Computed values

Compound, System, Theory, Remark, "Stable defect charge at EF = 0, with EF measured from the VBM of bixbyite In2O3 [e]", Thermodynamically stable charge state q at EF = Ec of bixbyite In2O3 [e]
O vacancy with 2 N in place of 2 O beside it near the interface of amorphous Al2O3 on bixbyite In2O3(001), distance from interface 1 into the amorphous Al2O3: 0.1 Å, HISS, one site in one model; shallow levels aren't counted; includes a wider rearrangement of the stack, 3, 0.00